First-principles data

Formula	Space group	Case	Functional	Magnetic moment per atom [μB per atom]
NiFe	Pmma, No. 51	(001) surface, 12.9 Å thick film	DFT (PBEsol)	1.62
CdCoSn2O6	R3	-	DFT (PBEsol)	0.30
FeSb	P63/mmc	(10-10) surface, 3.4 Å film	DFT (PBEsol)	1.17
FeIrAl2	Fm-3m, No. 225	(110) surface, 4.1 Å thick film	DFT (PBEsol)	0.58
RhCo	C2/m, No. 12	(001) surface, 7.9 Å thick film	r2SCAN meta-GGA	1.40
TbN	Fm-3m	(001) surface, 4.9 Å film	DFT (PBE)	3.01
Fe4CoPt5	P4/mmm, No. 123	(110) surface, 5.7 Å thick film	DFT (PBEsol)	1.62
bcc Fe	Im-3m	(110) surface, 11.9 Å film	DFT (PBEsol)	2.26